{"compound": "wurtzite GaN", "space_group": "P63mc", "system": "Be on Ga's site next to F on N's site, in its lowest form at each charge", "method": "DD-r2SCAN", "remark": "not checked against measurements", "relaxation volume (charge -1, Fermi level at the valence band top) [Å³]": -2.0, "relaxation volume (charge -1, Fermi level at the conduction band bottom) [Å³]": -8.0, "slope of the formation energy with tensile biaxial strain in the (001) plane (charge -1, Fermi level at the valence band top) [meV/%]": 62, "slope of the formation energy with tensile strain under uniaxial stress along [100] (charge -1, Fermi level at the valence band top, minimum over orientations) [meV/%]": -48, "slope of the formation energy with tensile strain under uniaxial stress along [100] (charge -1, Fermi level at the valence band top, maximum over orientations) [meV/%]": 158}
{"compound": "the product complex of the gas-phase protolysis Pt(MeCp)(CH3)3 + CH3C(O)OH → Pt(CH3C(O)O)(CH3)3 + MeCpH", "system": "singlet; MeCpH: 1-methylcyclopentadiene", "method": "ωB97X-D3(BJ)", "entropy at 298 K and 1 bar relative to the separated reactants [J/(mol K)]": -192.4, "total Hirshfeld charge on the first reactant's atoms [e]": 0.29}
{"compound": "In-site-doped InSb (F-43m) with 9.0×10²⁰ Si atoms per cm³ (6.25% of that sublattice)", "system": "charge-neutral periodic doping, cell fixed to the undoped r2SCAN+rVV10 lattice, dopant site symmetry -43m", "method": "r²SCAN", "remark": "not checked against measurements", "mean nearest-neighbor distance of Si [Å]": 2.659, "displacement of Si from the lattice site [Å]": 0.00, "mean nearest-neighbor distance of the replaced atom in the undoped host [Å]": 2.824}
{"compound": "Si(111) with a full monolayer of OH groups in on-top sites", "system": "band of the O-H stretch of OH bonded to Si (5 modes per cell) at the reacting site before the step O-H* + MoO2Cl2 → O-MoO2Cl* + HCl, A_cell = 1.2 nm²", "method": "r2SCAN+rVV10", "remark": "an idealized termination", "harmonic wavenumber (intensity-weighted mean) [cm-1]": 3768, "anharmonic wavenumber (Morse estimate) [cm-1]": 3579, "harmonic wavenumber with D in place of H [cm-1]": 2743}
{"compound": "O vacancy defect near the interface of an amorphous Al2O3 film with a β-Ga2O3(-201) substrate", "system": "5.0 Å into the amorphous Al2O3 from interface 1, at a site bonded to 3 Al, Fermi level at the VBM of β-Ga2O3, against O2 molecules", "method": "HSE06", "remark": "one site in one model; not checked against measurements", "formation energy (charge +1) [eV]": 2.16, "formation energy (charge 0) [eV]": 6.23}
{"compound": "Ir", "space_group": "Fm-3m", "system": "randomly placed W atoms on Ir sites, N_defects/N_sites = 12.0/100", "method": "LDA on PBEsol geometries", "density of states at the Fermi level [states/(eV atom)]": 0.81}
{"compound": "m-HfO2", "system": "C–Cu complex (C_{O}–Cu_{i}), charge 0, spin 1/2, on the O site with 4 Hf at a mean 2.20 Å, about C1 symmetry, nucleus: Cu with 1 C at 1.87 Å, 2 O at 1.91 to 1.98 Å and 3 Hf at 2.59 to 2.72 Å, part of the defect, 1.87 Å from the atom with the most spin", "method": "r2SCAN on HSE06 geometries", "net spin on the atom (in its Voronoi cell) [electrons]": 0.117}
{"compound": "amorphous Ga-Zn oxide (Ga:Zn = 1:1)", "system": "O atom (bonded to 2 Ga and 1 Zn; 1.99 Å from the defect) at an O vacancy (charge +2; the missing O was bonded to 2 Ga and 1 Zn; nearest metals Zn at 2.1 Å, Ga at 2.1 Å, Ga at 2.5 Å, Ga at 3.1 Å and Ga at 3.7 Å)", "method": "HSE06 on r2SCAN geometries", "remark": "such values missed their lab check; a learned potential made the glass; includes a lasting rearrangement of the glass", "quadrupole coupling C_Q of ¹⁷O [MHz]": -3.66}
{"compound": "initially clean NiSi(010) (Pnma setting, b the shortest axis) after adsorption of 3.5 S/nm²", "system": "removal of one surface atom as Ni(g), A = 1.13 nm² per surface cell", "method": "r2SCAN+rVV10", "remark": "not checked against measurements; a rebuilt layer, which a real surface needn't reach; an upper bound; the starting surface has a lower form", "removal energy (at the easiest site found, with any ligands taken from the surface) [eV]": 6.15}
{"compound": "O vacancy with 2 N in place of 2 O beside it near the interface of orthorhombic HfO2(100) on amorphous SiO2", "system": "0.3 Å from interface 1, on the orthorhombic HfO2 side", "method": "HSE06", "remark": "one site in one model; the defect moves or rebonds away from this site", "net spin moment (charge state +1) [μB]": 1, "largest Hirshfeld spin of one atom, on N (charge state +1) [μB]": 0.71}
{"compound": "cluster of 3 Ru atoms on α-cristobalite SiO2(101) with 4.9 surface Cl per nm²", "system": "lowest-energy geometry found, no chemical reaction with the support", "method": "GGA-PBEsol", "remark": "the same calculation in r2SCAN+rVV10 missed its lab check; rests on an intact structure that is metastable against reacting with the surface", "energy per atom relative to the bulk metal [eV]": 4.54, "binding energy per atom against free atoms (positive if bound) [eV]": 3.22}
{"compound": "substitutional Si replacing the dangling-bond Al of the N3 back-bonded site near a Si3N4–polar Al0.25Ga0.75N interface", "system": "depth 0.7 Å in Al0.25Ga0.75N from interface 1 between metal-polar (0001) Al0.25Ga0.75N and Si3N4", "method": "r²SCAN", "remark": "one site in one model; the defect moves or rebonds away from this site; the same calculation in HSE06 missed its lab check", "transition level above valence band of Al0.25Ga0.75N (+2/+1) [eV]": 1.49}
{"compound": "Lu-doped monoclinic Hf0.5Zr0.5O2 (P21/c) with Lu on 6.25% of cation sites and charge-compensating vacancies on 1.56% of O sites", "system": "Hf15Zr15Lu2O63 SQS supercell, one configuration, matched to the polar phase's (001) plane at -2% biaxial strain, own lowest-energy orientation", "method": "HSE06 on r2SCAN+rVV10 geometries", "remark": "not checked against measurements", "highest filled level relative to the polar Pca21 film's (aligned at the anions) [eV]": -0.14, "lowest empty level relative to the polar Pca21 film's (aligned at the anions) [eV]": 0.02}
{"compound": "MgZnO2", "space_group": "Pmc21", "system": "W on Zn's site, an ordered alloy, in the growth that favours it most, with chemical potentials relative to the elements of -0.14 eV for W and 0 eV for Zn", "method": "r2SCAN with HSE06 band edges", "remark": "the host itself is unstable; the chemical potentials are unsure; not checked against measurements", "formation energy with Fermi level at valence band top (charge +2) [eV]": -3.12, "formation energy with Fermi level at valence band top (charge +1) [eV]": 0.56, "formation energy with Fermi level at valence band top (charge 0) [eV]": 4.30}
{"compound": "amorphous InZnO_x (In/Zn = 1/5)", "system": "Zn atom (bonded to 4 O at 1.90 to 2.16 Å), defect-free quenched configuration #3", "method": "r2SCAN with semicore states", "remark": "such values missed their lab check; a learned potential made the glass", "quadrupole coupling C_Q of ⁶⁷Zn [MHz]": 26.4}
{"compound": "zinc blende Si0.5Ge0.5", "space_group": "F-43m", "system": "germanium divacancy (V_{Ge}–V_{Ge}), atomically ordered alloy, net magnetization 0 μB/cell (q = 0), 1 μB/cell (q = -1)", "method": "DD-r2SCAN + one-dimensional multiphonon theory with HSE06 coupling", "remark": "the same atoms are lower as another defect; the spin is unsure; may be a broken-symmetry spin state; from an extrapolated curve; other routes probably dominate; such values missed their lab check badly, and real capture can be far faster", "direct multiphonon capture cross-section at 300 K (hole capture at charge -1) [cm²]": 3.8e-15}
{"compound": "Cl on O's site in amorphous Ga-Zn oxide (Ga:Zn = 1:2)", "system": "at an O site originally bonded to Ga at 1.86 Å, Ga at 1.88 Å, Zn at 1.96 Å", "method": "HSE06", "remark": "a learned potential made the glass; not checked against measurements; one site in one model; includes a lasting rearrangement of the glass", "reaction energy of filling the O vacancy (negative if favourable) (from ½Cl2, charge 0 when empty and +1 when filled, Fermi level at the conduction band minimum) [eV]": -1.72, "reaction energy of filling the O vacancy (negative if favourable) (from ½Cl2, charge +2 when empty and +1 when filled, Fermi level at the conduction band minimum) [eV]": -2.78}
{"compound": "one-electron reduction of aqueous [TiCl(OH)4(H2O)]⁻ to [TiCl(OH)4(H2O)]²⁻", "method": "ωB97M-V/SMD//B3LYP-D4 with 12 explicit outer waters", "remark": "the method's mean absolute error on like measurements is 0.19 V", "standard reduction potential vs SHE [V]": -0.66}
{"compound": "bare Ti(0001) surface", "system": "Cl atom (in Cl4W; bonded to W, and to 2 Ti of the surface; one of 4 alike) of the adsorbed product of the step WCl5 → WCl4* + Cl*, at a coverage of 0.84/nm²", "method": "r2SCAN+rVV10", "remark": "the product may have lower forms", "bond length Cl-W [Å]": 2.49, "shortest bond length Cl-Ti (to the surface) [Å]": 2.45, "longest bond length Cl-Ti (to the surface) [Å]": 2.64, "height above the adsorbate-free surface's top heavy atom [Å]": 2.3}
{"compound": "a-In–Ga–Zn–O with cation ratio In:Ga:Zn = 4:1:1", "system": "O atom (bonded to 3 In; to 4 In without the defect; 2.35 Å from the defect) at an O vacancy (charge +2; the missing O was bonded to 4 In; nearest metals In at 2.0 Å, In at 2.6 Å, In at 2.6 Å, In at 2.7 Å and In at 3.6 Å)", "method": "LAK on r2SCAN geometries", "remark": "such values missed their lab check; a learned potential made the glass; includes a lasting rearrangement of the glass", "quadrupole coupling C_Q of ¹⁷O [MHz]": 2.60}
{"compound": "h-BN", "space_group": "P6_3/mmc", "system": "C–Si complex (C_{B}–Si_{B}), at the measured lattice, charge +1, spin 1/2, about C1 symmetry, nucleus: N with 1 C at 1.34 Å, 1 B at 1.48 Å and 1 Si at 1.74 Å, 1.74 Å from the atom with the most spin", "method": "r2SCAN on HSE06 geometries", "quadrupole coupling eQVzz/h of ¹⁴N [MHz]": 2.32, "net spin on the atom (in its Voronoi cell) [electrons]": 0.042}
{"compound": "bare Rh(111)", "system": "band of the bend of CH bonded to two C and Ru (mixed with the C-C stretch of CH bonded to two C and Ru; the highest in wavenumber of 6 such; 2 modes per cell) at the reacting site after the step RuCp2 → Ru(C5H5)* + C5H5*, 1.0 nm² cell", "method": "r2SCAN+rVV10", "remark": "such values missed their lab check in r2SCAN+rVV10; the product may have lower forms", "harmonic wavenumber (intensity-weighted mean) [cm-1]": 1437, "harmonic wavenumber with D in place of H [cm-1]": 1320}
{"compound": "wurtzite GaN alloyed with Sr and Hf at 12.5% and 12.5% of the cation sites, respectively", "system": "stress-free, single Ga36Sr6Hf6N48 special quasirandom structure, lowest-barrier path found without constraints for polarization reversal in 48 formula units", "method": "r²SCAN", "remark": "not checked against measurements", "switching barrier [meV per formula unit]": 63.7}
{"compound": "the gas-phase dissociative electron attachment e⁻ + Pd(NH2)(hfac) → Pd(NH2) + hfac⁻", "system": "hfac: hexafluoroacetylacetonato", "method": "B2GP-PLYP-D3(BJ)//ωB97X-D3(BJ)", "remark": "not checked against measurements", "thermochemical threshold energy at 0 K [eV]": -0.72}
{"compound": "single O atom inserted into amorphous Ni50Zr50", "system": "single cell, most stable site, Zr neighbors at 2.25, 2.26, 2.27, 2.34, 2.34, 2.39 Å, ZPE not included", "method": "RPBE on rescaled r2SCAN geometries", "remark": "not checked against measurements; a site's energy may be too low, if the glass itself settled; a most stable site has a host atom moved to another place, and a lower one may have been missed; a learned potential made the glass", "solution energy at the most stable site (per atom, from triplet O2 gas) [eV]": -4.39}
{"compound": "Al3Ni2", "space_group": "P-3m1", "system": "Na substitutional on Al (Na_{Al}), lowest of the nonequivalent sites, elemental-reference or zero-vacancy-energy bounds for the rich limits, equilibrium with other compounds disregarded", "method": "PBEsol on r2SCAN geometries", "remark": "not checked against measurements", "solution energy (Ni-rich, Na from bulk Na) [eV]": 2.03, "solution energy (Al-rich, Na from bulk Na) [eV]": 3.07}
{"compound": "SiH3CH3 on the Si-terminated (10-12) surface of NbSi2 precovered with 16.3 F/nm²", "system": "lateral cell area: 1.53 nm²", "method": "rev-vdW-DF2", "remark": "the surface itself rearranges; it may split as it lands; the layer has a lower arrangement that the search missed; may include a further rebuilding of the surface", "net Bader charge on the adsorbate [e]": 0.06, "work function change on adsorption [eV]": -0.19, "highest harmonic wavenumber of the adsorbate [cm-1]": 3033}
{"compound": "β-ZrF4(100) slab with one ZrF4 unit added", "system": "reaction Zr(NMe2)3* + F* → ZrF(NMe2)3(g) at the added Zr atom (originally bonded to 6 F), A = 1.54 nm² per surface cell", "method": "r2SCAN+rVV10", "remark": "not checked against measurements", "desorption energy of the etch product [eV]": 3.34}
{"compound": "ZnO", "system": "Cu–Ga complex (Cu_{Zn}–Ga_{Zn}), charge +1, spin 1/2, about C1 symmetry, nucleus: Ga with 4 O at 1.84 to 1.87 Å, part of the defect, 3.37 Å from the atom with the most spin", "method": "DD-PBE0 on HSE06 geometries", "remark": "rough, as it's sensitive to the k-mesh; the isotropic part lacks core polarization", "isotropic ⁶⁹Ga hyperfine coupling a [MHz]": -1.00, "axial ⁶⁹Ga hyperfine coupling b (A∥ = a + 2b) [MHz]": 0.43}
{"compound": "crystalline GaP (F-43m) containing 6.25 Ge_P impurities per hundred P sites (1.5×10²¹ cm⁻³)", "system": "periodically repeated neutral dopants, lattice constants fixed at the undoped r2SCAN values, no SOC", "method": "TASK on r2SCAN geometries", "remark": "not checked against measurements", "number of free holes per dopant": 1}
{"compound": "Al2Cu", "space_group": "I4/mcm", "system": "randomly placed Mo atoms on Al sites, 2.9 defects per 100 lattice sites, i.e. 4% of the Al sublattice, static lattice, directionally averaged", "method": "r2SCAN + Kubo-Greenwood on PBEsol geometries", "residual resistivity [μΩ cm]": 51.4, "residual resistivity per defect concentration [μΩ cm per % of sites]": 18}
{"compound": "aqueous [NiCl4(H2O)2]⁻", "system": "octahedral, doublet", "method": "B3LYP-D4/C-PCM with no outer waters", "shortest bond length from Ni to Cl [Å]": 2.275, "longest bond length from Ni to Cl [Å]": 2.287, "bond length from Ni to water [Å]": 2.181}